Computed values

| Crystal | Space group | Functional | Bulk modulus B [GPa] |
|---|---|---|---|
| trigonal Co2AgAl | P3m1 | PET-OMat-S (machine-learned potential) | 137 |
| tetragonal Sc4CoCu3 | P4/mmm | PBEsol | 104 |
| tetragonal ordered AlP0.2Sb0.8 | I-4 | SevenNet-0 (machine-learned potential) | 56 |
| AgBi2F8 | C2/m | PBEsol | 51 |
| rhombohedral MgCo4Ga3 | R-3m | PET-OMat-S (machine-learned potential) | 155 |
| rhombohedral Ba2Sr2Pd2Au | R3m | PET-OMAD-S (machine-learned potential) | 32 |
| trigonal La2Al2PbGe3 | P3m1 | PBEsol | 64 |
| Al5GaN2P3As | Cm | PET-OMat-S+D3(BJ) (machine-learned potential) | 100 |
| InGa3N2As2 | R3m | r2SCAN | 91 |
| tetragonal YBiO2I2 | P4mm | rVV10 | 37 |
| orthorhombic WMoC | Pca21 | PET-MAD-S 1.6 (machine-learned potential) | 295 |
| cubic BaIn2O4 | Fd-3m | PBEsol | 118 |